Calculated properties

Pb2NaLiBr4Cl2 (No. 1)
functional: HSE06 hybrid DFT
LiNaPb2Cl6–LiNaPb2Br6 mixing energy (R3 endmembers as reference): 3.808 meV per atom